DFT results

harmonic transition-state theory on rev-vdW-DF2 predicts that *BOH → *OH + *B over Mo(110) (remark: this method missed its lab check on barriers) has a log10 of the forward rate constant in s⁻¹ at 200 °C of -2.4, a log10 of the forward rate constant in s⁻¹ at 300 °C of 0.1, a log10 of the forward rate constant in s⁻¹ at 400 °C of 1.9 and a log10 of the reverse rate constant in s⁻¹ at 300 °C, per site at unit coverages of 1.7.
harmonic transition-state theory on RPBE//rev-vdW-DF2 gives Mo(NH₂)Br* + H* → Mo(NH₂)* + HBr* on the Mo/N-terminated β-Mo₂N(001) surface (remark: the program warned about an electronic state; the saddle is only one stage's, and another may be higher; DFT didn't follow the whole path) a log10(kf/s⁻¹) at 200 °C, per site at unit coverages of -14.6, a log10(kf/s⁻¹) at 300 °C, per site at unit coverages of -9.6 and a log10(kf/s⁻¹) at 400 °C, per site at unit coverages of -6.0.
harmonic transition-state theory on r²SCAN+rVV10//rev-vdW-DF2 gives the reaction Ti(NH2)CpCl3* → TiCpCl3* + NH2* on N/Ti-terminated TiN(100) (remark: the same calculation in rev-vdW-DF2 missed its lab check on barriers) a log10 of the forward rate constant in s⁻¹ at 200 °C of -1.3, a log10 of the forward rate constant in s⁻¹ at 300 °C of 1.3, a log10 of the forward rate constant in s⁻¹ at 400 °C of 3.1 and a log10 of the reverse rate constant in s⁻¹ at 300 °C, per site at unit coverages of 9.6.
harmonic transition-state theory on optB88-vdW//rev-vdW-DF2 predicts that loss of one F atom from adsorbed AlF₂ to the surface, forming AlF* and F*, on Al-terminated RuAl(100) (remark: the same calculation in rev-vdW-DF2 missed its lab check on barriers) has a log10 of the forward rate constant in s⁻¹ at 200 °C of 7.3, a log10 of the forward rate constant in s⁻¹ at 300 °C of 8.3, a log10 of the forward rate constant in s⁻¹ at 400 °C of 9.0 and a log10 of the reverse rate constant in s⁻¹ at 300 °C, per site at unit coverages of 11.1.
harmonic transition-state theory on RPBE//rev-vdW-DF2 predicts that the reaction RhF2* → RhF* + F* on Al/Rh-terminated RhAl(110) (remark: further bonds break past the saddle) has a log10 of the forward rate constant in s⁻¹ at 200 °C of 9.1, a log10 of the forward rate constant in s⁻¹ at 300 °C of 9.8, a log10 of the forward rate constant in s⁻¹ at 400 °C of 10.4 and a log10 of the reverse rate constant in s⁻¹ at 300 °C, per site at unit coverages of 8.1.
harmonic transition-state theory on r²SCAN+rVV10//rev-vdW-DF2 predicts that CO* → C* + O* on Ir(111) (remark: the same calculation in rev-vdW-DF2 missed its lab check on barriers) has a log10 of the forward rate constant in s⁻¹ at 200 °C of -21.8, a log10 of the forward rate constant in s⁻¹ at 300 °C of -15.9, a log10 of the forward rate constant in s⁻¹ at 400 °C of -11.8, a log10 of the reverse rate constant in s⁻¹ at 300 °C, per site at unit coverages of -4.7 and a log10 of the reaction probability per gas-surface collision at 300 °C of -11.1.
harmonic transition-state theory on optB88-vdW//rev-vdW-DF2 predicts that scission of SiCl₃I* into SiCl₂I* and Cl* on the (100) face of the δ phase of Ni₂Si terminated by Ni (axes b < a < c) (remark: the same calculation in rev-vdW-DF2 missed its lab check on barriers; the saddle is mainly another motion than the bond's breaking) has a log10 of the forward rate constant in s⁻¹ at 200 °C of 8.9, a log10 of the forward rate constant in s⁻¹ at 300 °C of 9.6, a log10 of the forward rate constant in s⁻¹ at 400 °C of 10.0 and a log10 of the reaction probability per gas-surface collision at 300 °C of 0.0.
harmonic transition-state theory on optB88-vdW//rev-vdW-DF2 predicts that decomposition of adsorbed CHCHCHCCO to adsorbed CHCHCH and adsorbed CCO on the Cu(111) surface (remark: the same calculation in rev-vdW-DF2 missed its lab check on barriers) has a log10 of the forward rate constant in s⁻¹ at 200 °C of 4.2, a log10 of the forward rate constant in s⁻¹ at 300 °C of 5.7, a log10 of the forward rate constant in s⁻¹ at 400 °C of 6.8 and a log10 of the reverse rate constant in s⁻¹ at 300 °C, per site at unit coverages of 7.5.
harmonic transition-state theory on RPBE//rev-vdW-DF2 gives the reaction Ru(cymene)* + O* → Ru(cyclo[C(CH(CH3)2)CHCHC(CH2)CHCH])* + OH* on Ru(0001) (cymene: p-cymene) (remark: no saddle, and the path may rise further) a log10(kf/s⁻¹) at 200 °C, per site at unit coverages of -2.0, a log10(kf/s⁻¹) at 300 °C, per site at unit coverages of 0.5, a log10(kf/s⁻¹) at 400 °C, per site at unit coverages of 2.3 and a log10 of the reverse rate constant in s⁻¹ at 300 °C, per site at unit coverages of 11.2.
harmonic transition-state theory on rev-vdW-DF2 predicts that the reaction Cu(acac)2* → Cu(CH3C(O)CHC(CH2)O)(acac)* + H* on Al-terminated θ-CuAl2(001) precovered with 2.7 CH3CH(CH2)CH3 per nm² (1.83 nm² cell, acac: acetylacetonate) (remark: this method missed its lab check on clean surfaces' barriers; the surface itself rearranges; it may split as it lands; the search may have missed a lower arrangement of the layer; may be too fast, as any rise to the separated fragments isn't counted) has a log10 of the forward rate constant in s⁻¹ at 200 °C of 2.9, a log10 of the forward rate constant in s⁻¹ at 300 °C of 4.5 and a log10 of the forward rate constant in s⁻¹ at 400 °C of 5.6.
harmonic transition-state theory on RPBE//rev-vdW-DF2 predicts that the reaction Ti(CH3CH(CH3)O)(CH3C(CH3)O)* → Ti(CH3CH(CH3)O)* + CH3C(CH3)O* on Al-terminated γ-TiAl(110) (remark: may include the slab's own magnetism) has a log10 of the forward rate constant in s⁻¹ at 200 °C of -5.9, a log10 of the forward rate constant in s⁻¹ at 300 °C of -2.6 and a log10 of the forward rate constant in s⁻¹ at 400 °C of -0.3.
harmonic transition-state theory on r²SCAN+rVV10//rev-vdW-DF2 gives the reaction cyclo[CH(SiH3)CHCHCHCH]* → cyclo[CH(SiH2)CHCHCHCH]* + H* on Si-terminated C49-TiSi2(021) (axes a < c < b) (remark: the same calculation in rev-vdW-DF2 missed its lab check on barriers) a log10 of the forward rate constant in s⁻¹ at 200 °C of 8.1, a log10 of the forward rate constant in s⁻¹ at 300 °C of 9.1, a log10 of the forward rate constant in s⁻¹ at 400 °C of 9.9, a log10 of the reverse rate constant in s⁻¹ at 300 °C, per site at unit coverages of 7.8 and a log10 of the reaction probability per gas-surface collision at 300 °C of 0.0.
harmonic transition-state theory on rev-vdW-DF2 predicts that CH₃O(a) → CH₃(a) + O(a) on the Si-terminated (112) face of the tetragonal polymorph of MoSi₂ (remark: this method missed its lab check on barriers) has a log10 of the forward rate constant in s⁻¹ at 200 °C of -6.3, a log10 of the forward rate constant in s⁻¹ at 300 °C of -2.8, a log10 of the forward rate constant in s⁻¹ at 400 °C of -0.2 and a log10 of the reverse rate constant in s⁻¹ at 300 °C, per site at unit coverages of -11.0.
harmonic transition-state theory on optB88-vdW//rev-vdW-DF2 gives HfNBr₂* → HfNBr* + Br* on Hf/N-terminated HfN(100) (remark: the same calculation in rev-vdW-DF2 missed its lab check on barriers; the program warned about an electronic state) a log10 of the forward rate constant in s⁻¹ at 200 °C of 4.3, a log10 of the forward rate constant in s⁻¹ at 300 °C of 5.8, a log10 of the forward rate constant in s⁻¹ at 400 °C of 6.8 and a log10 of the reverse rate constant in s⁻¹ at 300 °C, per site at unit coverages of 8.1.
harmonic transition-state theory on optB88-vdW//rev-vdW-DF2 predicts that loss of one H atom from adsorbed SiH₃I to the surface, forming SiH₂I* and H*, on Si-terminated TaSi₂(10-12) (remark: the same calculation in rev-vdW-DF2 missed its lab check on barriers; it probably has a faster way to split; the saddle is mainly another motion than the bond's breaking) has a log10 of the forward rate constant in s⁻¹ at 200 °C of 11.6, a log10 of the forward rate constant in s⁻¹ at 300 °C of 11.6, a log10 of the forward rate constant in s⁻¹ at 400 °C of 11.7, a log10 of the reverse rate constant in s⁻¹ at 300 °C, per site at unit coverages of 4.4 and a log10 of the reaction probability per gas-surface collision at 300 °C of -0.5.
harmonic transition-state theory on rev-vdW-DF2 gives bond scission in adsorbed CH₃ yielding CH₂* + H* on the Ni/Si termination of NiSi(010) (Miller indices for b < a < c) (remark: this method missed its lab check on barriers) a log10 of the forward rate constant in s⁻¹ at 200 °C of -1.4, a log10 of the forward rate constant in s⁻¹ at 300 °C of 1.0, a log10 of the forward rate constant in s⁻¹ at 400 °C of 2.7 and a log10 of the reverse rate constant in s⁻¹ at 300 °C, per site at unit coverages of 0.6.